An O atom (bonded to 1 In and 2 Zn at 1.89 to 2.08 Å) in low-density non-crystalline InGaZnO4 (mass density 5.24 g/cm³) (quenched, defect-free, sample ID 6) was studied in r2SCAN with semicore states (remark: such values missed their lab check; a learned potential made the glass), where its ¹⁷O quadrupole coupling C_Q (eQV_zz/h) equals 5.29 MHz.